Simulation summary

Calculations on thermal Pt ALD on a Pt(111) surface with MeCpPtMe3 as precursor and H2O2 as co-reactant (doses: 10 Pa for 2 s then 100 Pa for 10 s, with 5 s purges) with a mean-field microkinetic model on optB88-vdW//rev-vdW-DF2 (worse than guessing on published processes) (remark: this model missed its lab check; the model has no sink for the precursor's carbon, so any that stays limits growth; saturation is unsure, as dense layers rebuild the surface) yield an onset temperature of the ALD window in a scan from 50 to 400 °C of 175 °C.
Calculations on thermal ALD of Rh on Rh(100) using CpRh(COD) and O2 (doses: 10 Pa for 2 s then 100 Pa for 10 s, with 5 s purges, cod: 1,5-cyclooctadiene) with a mean-field microkinetic model on optB88-vdW//rev-vdW-DF2 (worse than guessing on published processes) (remark: this model missed its lab check; the model has no sink for the precursor's carbon, so any that stays limits growth; saturation is unsure, as dense layers rebuild the surface) yield an onset temperature of the ALD window in a scan from 50 to 400 °C of 175 °C.